Simulation summary

Task: estimate the HSE06 result for the barium vanadium oxide BaV7O9 [P4/mmm].
Answer: sizes of the largest moments within atomic spheres (V) 1.49 μB